First-principles data

When a substitutional Sn impurity at the Si site (Sn_Si) (site 5 of 7) in Si₁₁C (space group Pmm2, No. 25) (1/44 substitution) is calculated with GFN1-xTB (tight binding), the theoretical E_gap (HOMO-LUMO) is 0.000 eV.
When Ca₅N₂SeS (space group Cm, No. 8) is calculated with vdW-DF3-opt2, the cell volume per atom is 20.9 Å³ per atom.
When a substitutional Ta impurity at the Cr site (Ta_Cr) in hexagonal CrSi₂ (1/9 substitution) is calculated with SevenNet-0 (machine-learned potential), the energy of substitution is 0.17 eV.
We ran TM on CaPtH4 (space group Immm) and found that its theoretical bandgap is 1.36 eV.
We ran HISS+SOC on ScTaO₄ (scandium tantalum oxide) (space group Pmn2₁, No. 31) and found that its theoretical bandgap is 6.68 eV.
When a neutral S vacancy in GaAlSeS (space group P3m1) (36-atom cell, from the pure elements) is calculated with rVV10, the formation enthalpy is 4.03 eV.
When Ca2PtPd (space group P4/mmm) is calculated with LDA (VWN), the density of electronic states g(E) within roughly 0.4 eV on either side of the Fermi level is 0.312 states/eV per atom.
When a substitutional Sn impurity at the Al site (Sn_Al) in Nb-Al compound Nb₅Al (space group C2/m, No. 12) (1/4 substitution) is calculated with mBEEF, the density of electronic states g(E) within roughly 0.4 eV on either side of the Fermi level is 0.880 states/eV per atom.
We ran rev-vdW-DF2 on CaAg₂SiSe₄ (space group I222, No. 23) and found that its theoretical bandgap is 0.00 eV.
We ran GGA-PBEsol on the (100) surface plane of Mg-Pd-Zn compound MgPd₅Zn₂ (space group I4/mmm, No. 139) (d_slab = 8.2 Å) and found that its E_surf is 1.62 J m⁻².
We ran r2SCAN meta-GGA on Zn substituting for Al (next to 5 Al, 8 Cu and 1 Zr) in ZrCu7Al5 (space group Cm) (1 in 10) and found that its density of electronic states g(E) within roughly 0.4 eV on either side of the Fermi level is 0.291 states/eV per atom.
When the Sr-Ag-Zn-Ga compound Sr₆Ag₆Zn₁₅Ga (space group P1, No. 1) is calculated with r2SCAN meta-GGA, the unit-cell parameter a is 8.546 Å, the b-axis length is 8.576 Å and the c is 9.000 Å.
We ran r2SCAN+rVV10 on the (100) surface plane of BaNiSi (barium nickel silicide) (space group P4/nmm, No. 129) (d_slab = 10.0 Å) and found that its workfunction is 2.78 eV.
When a neutral Se-on-S antisite (site 3 of 3) in Ge8S3Se4Te (space group Pm) (32-atom cell, from the pure elements) is calculated with optB86b-vdW (remark: doubtful: it includes the strain energy of another functional's geometry), the formation enthalpy is 0.27 eV.
When a substitutional As impurity at the P site (As_P) in Zr₅Sn₃P (zirconium tin phosphide) (space group P6₃/mcm, No. 193) (1/4 substitution) is calculated with HSE06 hybrid DFT, the energy of substitution is 0.62 eV.
When a substitutional As impurity at the S site (As_S) (site 2 of 3) in NbW₂S₃Te₃ (space group Cm, No. 8) (1/9 substitution) is calculated with optB88-vdW (remark: doubtful: it includes the strain energy of another functional's geometry), the energy of substitution is 1.92 eV.